wurtzite GaN, Ca_Ga-F_i pair, in its lowest form at each charge / DD-r2SCAN (remark: not checked against measurements) / lowest principal value of the elastic dipole (positive if it expands the crystal) (charge -2, Fermi level at the valence band top) 23.0 eV / middle principal value of the elastic dipole (positive if it expands the crystal) (charge -2, Fermi level at the valence band top) 24.5 eV / highest principal value of the elastic dipole (positive if it expands the crystal) (charge -2, Fermi level at the valence band top) 26.8 eV
a Si vacancy with added 2 H near the interface of SiO2 on the polar faces of 4H-SiC, 0.7 Å into the 4H-SiC from interface 1, the Si face, (0001), of 4H-SiC against SiO2 / HSE (remark: one site in one model; the passivant doesn't stay bonded at the defect; the defect moves or rebonds away from this site; its depth differs with its charge) / net spin moment (charge state +4) 0.00 μB
bare monoclinic-phase HfO2 (001) substrate, Cl atom (bonded to Ta, and to Hf of the surface; Cl-Ta 2.40 Å, Cl-surface Hf 2.85 Å) of intact adsorbed TaCl5, coverage 0.95 per nm² / HSE06 ΔSCF on r2SCAN+rVV10 geometries (remark: its lab check passed, but had no case like this; the surface is metastable, as it has a lower form; at best metastable, as a reacted form is lower) / core-level Cl 2p3/2 binding energy (from the vacuum level of the adsorbate-free surface, calibrated to one measured line) 204.85 eV
H-terminated Ge(001)-(2×1), reaction SiH4(g) + H* → SiH3* + H2(g) (exchange with a surface group; the molecule's Si atom gives one of its own H atoms to the leaving group, and takes the surface's) at a surface Sn atom next to Ge, 2.56 nm² cell / r2SCAN+rVV10 (remark: not checked against measurements; a lower path may exist) / activation barrier (from the adsorbed state) 2.38 eV / transition-state energy (relative to the separated reactants) 2.18 eV / reverse barrier (from the adsorbed products) 2.57 eV / overall barrier (largest rise from any state to a later one, desorption included) 2.38 eV
GaP (F-43m, No. 216), Ga recoil, bonded to 4 P, 144-atom cell at 0 K, kicked about 3° off [-1-1-1], 68° from pointing at a bonded neighbour, on a line that passes 2.1 Å from the P atom 4.0 Å ahead, one trajectory after a recoil of 9.95 eV / HSE06 on r2SCAN geometries (remark: not checked against measurements) / energy stored in the relaxed damage 6.54 eV
freestanding Hf0.5Zr0.5O2 membrane with (111) faces and 6 cation layers, derived from the monoclinic P21/c polymorph, Hf and Zr in alternate planes, bare, doped with 1 Ti for Hf per 49 Å² cell, dopants in the middle layers / PBEsol on r2SCAN+rVV10 geometries (remark: not checked against measurements) / solution energy (taking up rutile TiO2 and giving off monoclinic HfO2) 0.263 eV per Ti / magnitude of the change on doping in the vacuum-level step 0.20 eV
GaSb-I, Ti_Ga center, in its lowest form at each charge / HSE (remark: not checked against measurements) / isotropic principal value of the elastic dipole (positive if it expands the crystal) (charge -1, Fermi level at the valence band top) 3.2 eV
F-43m BAs host with oxygen incorporated at 1.56% of the arsenic lattice positions (5.7×10²⁰ cm⁻³), periodic array of neutral dopants, at the undoped r2SCAN lattice, site symmetry mm2 / r²SCAN (remark: not checked against measurements; another form is close in energy, and other methods may prefer it) / mean linear lattice strain if the cell were freed -0.042 % / linear lattice strain per dopant density -0.74 Å³ / calculated change in the band gap from the dopants' lattice strain alone -0.001 eV